| formula | system | method | remark | result |
|---|---|---|---|---|
| (100)-oriented orthorhombic Hf0.5Zr0.5O2 on amorphous SiO2 | O vacancy with added F (charge 0; spin moment 1 μB; 0.7 Å into the orthorhombic Hf0.5Zr0.5O2 from the interface; nearest its centre are F at 0.0 Å, Hf at 2.1 Å and Zr at 2.1 Å) in a stack | PBEsol on HSE06 geometries | atoms' shifts narrowly missed their lab check; one small model of the interface; the alloy is an ordered stand-in | initial-state O 1s binding energy shift due to the defect, for a single atom 3.2 Å from the defect centre 0.18 eV |
| a-SiO2-coated a-InGaZnO4 (model structure 2) | O vacancy (charge +2; 5.7 Å into the amorphous SiO2 from the interface; nearest its centre are Si at 1.9 Å, O at 1.9 Å and O at 2.0 Å) in a stack | PBEsol on HSE06 geometries | atoms' shifts narrowly missed their lab check; one small model of the interface; atoms move off their sites | initial-state O 1s binding energy shift due to the defect, for a single atom 2.7 Å from the defect centre 1.77 eV; initial-state Si 2p binding energy shift due to the defect, for a single atom 2.8 Å from the defect centre 2.21 eV; initial-state Si 2p binding energy shift due to the defect, for a single atom 2.9 Å from the defect centre 1.57 eV; initial-state Si 2p binding energy shift due to the defect, for a single atom 3.0 Å from the defect centre 2.06 eV; initial-state Si 2p binding energy shift due to the defect, for a single atom 3.2 Å from the defect centre 1.51 eV; defect-induced chemical shift of the oxygen 1s binding energy (initial state, one atom, lower-valued of 2 environments at 3.3 Å from the defect centre) 1.40 eV |
| all-amorphous HfO2-on-SiO2 stack | O vacancy with added H (charge +1; 1.2 Å into the amorphous HfO2 from the interface; nearest its centre are H at 0.0 Å, Hf at 2.0 Å and Hf at 2.2 Å) in a stack | PBEsol on HSE06 geometries | atoms' shifts narrowly missed their lab check; one small model of the interface | initial-state O 1s BE shift due to the defect for the atom with the higher of 2 distinct values 2.6 Å from its center 0.39 eV; initial-state O 1s binding energy shift due to the defect, for a single atom 2.8 Å from the defect centre 0.22 eV; initial-state O 1s core-level shift (CLS) in binding energy due to the defect for a single atom at 3.1 Å from its centre (3rd highest in value of 3 inequivalent sites there) 0.19 eV; initial-state contribution to the defect-induced O 1s binding-energy shift ΔEB of an individual atom 3.1 Å from the defect center (algebraically 2nd highest of 3 distinct shifts at that distance) 0.27 eV; defect-induced O 1s core-level binding energy shift (initial-state approximation, single atom at 3.1 Å from the defect centre, highest-valued of 3 groups there) 0.35 eV; initial-state O 1s binding energy shift due to the defect, for a single atom 3.2 Å from the defect centre 0.14 eV |